Simulation summary

amorphous In-Ga-Zn-O (In:Ga:Zn = 1:2:1), Zn atom (bonded to 4 O; 3.19 Å from the defect) at interstitial H (charge -1; as H on metal; nearest metals Ga at 1.6 Å, Ga at 2.7 Å, Ga at 2.9 Å, Zn at 3.2 Å and Zn at 3.4 Å); LAK on r2SCAN geometries (remark: such values missed their lab check; a learned potential made the glass; usually not the lowest form at this charge); QCC C_Q for Zn-67 -22.4 MHz
amorphous In-Ga-Zn-O (In:Ga:Zn = 1:4:1), Zn atom (bonded to 4 O; 3.22 Å from the defect) at an O vacancy holding two H (charge +2; as one H on metal and a hydroxyl; the missing O was bonded to 2 Ga and 1 Zn; nearest metals Ga at 1.9 Å, Ga at 2.2 Å, Zn at 2.6 Å, Ga at 3.0 Å and Ga at 3.6 Å); r²SCAN (remark: such values missed their lab check; a learned potential made the glass; the sign means little, as η is near 1); QCC C_Q for Zn-67 18.8 MHz; quadrupolar asymmetry 0.96
amorphous In-Ga-Zn-O (In:Ga:Zn = 4:1:1), Zn atom (bonded to 4 O at 1.94 to 2.05 Å), non-defective cell, melt-quench realization 7; r²SCAN (remark: such values missed their lab check; a learned potential made the glass); QCC C_Q for Zn-67 15.1 MHz; quadrupolar asymmetry 0.44
a-InZnO (In:Zn = 1:2), Zn atom (bonded to 4 O at 1.98 to 2.06 Å), non-defective cell, melt-quench realization 6; HSE06 on r2SCAN geometries (remark: such values missed their lab check; a learned potential made the glass); QCC C_Q for Zn-67 16.0 MHz